DFT results

## hexagonal TaSi (tantalum silicide) [P6_3/mmc], at 1.5 GPa
r2SCAN results
density of states within about 0.2 eV of the Fermi energy: 0.772 states/eV per atom

## orthorhombic InSbPAs [Pmm2]
SCAN results
density of states within about 0.2 eV of the Fermi energy: 0.177 states/eV per atom

## rhombohedral AuGaTe2 (gold gallium telluride) [R-3m], at 4 GPa
PBE results
density of states within about 0.2 eV of the Fermi energy: 0.479 states/eV per atom
average band velocity magnitude at EF: 8.704 10⁵ m/s

## trigonal SnNbMoSe6 (tin niobium molybdenum selenide) [P3m1], at 4 GPa
SCAN results
density of states within about 0.2 eV of the Fermi energy: 0.369 states/eV per atom